{"compound": "SrAg2Se2", "space_group": "P-3m1", "method": "MACE-MPA-0 (machine-learned potential)", "energy of formation [eV per atom]": -0.89}
{"compound": "Sc₄Ni₃Mg", "space_group": "Im3̄m, #229", "method": "DFT-LDA", "longitudinal speed of sound in a polycrystal [km/s]": 5.942, "transverse speed of sound in a polycrystal [km/s]": 3.249, "elastic Debye temperature [K]": 429.5}